{"compound": "Rh", "space_group": "Fm-3m", "system": "cleavage through a sheet of interstitial H in the (111) plane, 8.0 H per nm² or 1 per 2 primitive cells of the plane, neutral cell, cut between atomic planes 2.19 Å apart", "method": "RPBE on rescaled r2SCAN geometries", "change in relaxed work of separation per H atom (bulk-to-surface segregation energy, negative if embrittling) [eV]": -0.72, "relative change in relaxed work of separation with respect to the pure crystal [%]": -24.6}